DFT results

Ta at the Σ9 (114)[1-10] symmetric tilt grain boundary in fcc Cu, one solute atom per 1.08 nm²
functional: DFT (r2SCAN)
remark: not checked against measurements
FS segregation energy with the solute in its most stable site on either fracture surface, substitutional site in bulk Cu as zero (negative = bound): -0.21 eV

atomic titanium at the coherent boundary between (111)-oriented Cu and two-layer h-BN, 1 solute per 0.66 nm², 1:1 surface unit cell match, twist angle 0°, BN strain 0.7% and 0.7%
functional: r2SCAN+rVV10
remark: not checked against measurements; an idealized interface, with no sites tried inside the BN
free-surface segregation energy of a solute from a substitutional site in bulk Cu to the Cu fracture surface (negative if bound): -0.02 eV

As-segregated Cu(111)/Ru(0001) coincidence interface, 1 solute per 0.72 nm², 13:12 surface unit cell match, twist angle 16.1°, Ru strain -2.7% and -2.7%
functional: DFT (r2SCAN)
remark: not checked against measurements; an idealized interface, with no sites tried inside the Ru; the conductor would break within itself first
free-surface segregation energy of a solute from a substitutional site in bulk Cu to the Cu fracture surface (negative if bound): -1.30 eV